Simulation summary

Crystal	Symmetry	Theory	Density of states within about 0.4 eV of the Fermi level [states/eV per atom]
GeSi₂C₂Sn	#156	DFT-r2SCAN	0.114